First-principles data

r2SCAN run on LaMgRhSn2 (P4/nmm) finished: nearest-neighbour Rh–Sn distance = 2.60 Å, nearest-neighbour Mg–Sn distance = 2.94 Å, nearest-neighbour La–Sn distance = 3.47 Å
r2SCAN+rVV10 run on BiSn₃In (#62) finished: nearest-neighbour In–Sn distance = 3.13 Å, nearest-neighbour In–Bi distance = 3.15 Å, Sn–Sn nearest-neighbor distance = 3.16 Å
r2SCAN run on Pd₂DyGe (#62) finished: nearest-neighbour Pd–Ge distance = 2.51 Å, nearest-neighbour Dy–Ge distance = 2.99 Å
r2SCAN+rVV10 run on C₁₂H₁₂CoN₁₀O₁₀S₂ (#2) finished: nearest-neighbour C–H distance = 1.08 Å, nearest-neighbour O–N distance = 1.24 Å, nearest-neighbour C–N distance = 1.31 Å, nearest-neighbour O–S distance = 1.42 Å, nearest-neighbour Co–O distance = 2.10 Å